Computed values

1. Sc2O2ICl (Pmmn), (001) surface: HSE06, with the vacuum from r2SCAN+rVV10 ionisation energy by HSE06 at the most stable face 6.55 eV, electron affinity by HSE06 3.39 eV
2. orthorhombic Pu-Mg-Ni compound Pu3Mg4Ni4 (Immm): DFT (r2SCAN) (remark: the magnetic order is undecided) largest atomic moment 4.67 μB, magnetisation 0.00 T, size of the spin polarisation at Fermi level 0.0 %, lead of parallel spins over the best other order -1 meV per magnetic atom
3. LiSr2Cu3Se4 (Pm): hybrid DFT (HSE06) calculated band gap 2.05 eV
4. Be-doped BP (10^19.05 cm⁻³) grown at 1100 °C with an anion share of 0.4: VASP (PBEsol with hybrid band edges) log10 of the holes per cm³ 18.83, acceptor level 0.0792 eV, log10 of the compensating charge per cm³ 14.73, supersaturation 0.0172 eV
5. orthorhombic nickel boride (NiB) (Cmcm), (111) surface plane, spin polarization neglected: DFT-PBE work function 5.23 eV
6. KSbO2 (C2/c): DFT (r2SCAN) density 4.26 g/cm³, energy above competing phases -38 meV/atom, cohesive energy 3.90 eV/atom
7. LaAgC (C2/m), (001) surface: r2SCAN+rVV10 surface energy 0.70 J/m²
8. Li3RhF6 (R3), start: r²SCAN: GW (G0W0@r2SCAN) calculated band gap 6.51 eV